First-principles data

Q: What does r2SCAN+rVV10 give for MgCp2 adsorbed on GaN(0001), with OH on three in four of the top Ga atoms and H2O on the rest (adsorbed as the whole molecule, 0.95 per square nanometre) (remark: partly dissociated, with a bond stretched by over 18%; the gap nearly closes, so it's sensitive to the cell and method; the slab has an unscreened polarization field; the surface is metastable, as it has a lower form; a bond of the surface opens)?
A: The minimum Mg-O distance between adsorbate Mg and surface O is 2.04 Å, the maximum change in Mg–C bond length upon adsorption is 1.525 Å and the largest change in carbon-carbon bond length on adsorption is 0.024 Å.